{"compound": "Cd2SeTe", "space_group": "Pmm2", "method": "HSE06", "calculated E_g^dir [eV]": 1.340}